First-principles data

formula & symmetry & case & method & remark & result \\
\hline
bixbyite In2O3 & Ia-3 & Ti on In's site next to a vacancy of In, charge -1, spin 1/2, on the In site with 6 O at a mean 2.18 Å and the In site with 6 O at a mean 2.19 Å, about C1 symmetry, nucleus: In with 6 O at 2.11 to 2.23 Å, 2.23 Å from the atom with the most spin & r2SCAN on HSE06 geometries & this charge is never the stable one & quadrupole coupling eQVzz/h of ¹¹⁵In 139 MHz; net spin on the atom (in its Voronoi cell) -0.006 electrons \\
InGaZnO4 & P2/m & Al on Zn's site next to a vacancy of In, Ga and Zn ordered in rows, charge -1, spin 1/2, on the In site with 6 O at a mean 2.19 Å, about Cs symmetry, nucleus: In with 6 O at 2.11 to 2.29 Å, 3.97 Å from the atom with the most spin, mean of 2 alike & r2SCAN on HSE06 geometries & - & quadrupole coupling eQVzz/h of ¹¹⁵In -128 MHz; net spin on the atom (in its Voronoi cell) 0.000 electrons \\
monoclinic HfO2 & P21/c & In on Hf's site next to a vacancy of O, charge +2, spin 1/2, on the O site with 3 Hf at a mean 2.08 Å, about C1 symmetry, nucleus: In with 6 O at 2.09 to 2.22 Å, part of the defect, 2.2 Å from the atom with the most spin & DD-PBE0 on HSE06 geometries & the sign means little, as η is near 1 & quadrupole coupling eQVzz/h of ¹¹⁵In -210 MHz \\